α-cristobalite SiO₂(101) surface with 4.9 single silanol groups per nm², band of the bend of OH bonded to Si (mixed with the Si-O stretch of OH bonded to Si; motion of the slab's own bonds; the 3rd highest in wavenumber of 3 such; 3 modes per cell) at the reacting site after the step O-H* + RuCpEt(CO)2 → O-Ru(C5H5)(CO)2* + C2H6, supercell cross-section 1.6 nm² by r2SCAN+rVV10 (remark: not checked against measurements; the product may have lower forms) → IR intensity per cell with the field normal to the surface 6.3 km/mol
(0001) face of beta-Si₃N₄ carrying 6.0 NH₂ sites and 6.0 NH sites per nm², band of the bend of NH bonded to two Si (mixed with the torsion of NH2 bonded to Si; the lower in wavenumber of 2 such; one mode per cell) at the reacting site before the step N-H* + N-HfCl3* → (N)2HfCl2* + HCl (earlier: HfCl4 binds at N-H and loses Cl as HCl), supercell cross-section 1.5 nm² by GGA-PBEsol (remark: not checked against measurements; rough, from few k-points) → infrared intensity per cell, sum of the two in-plane polarizations 23 km/mol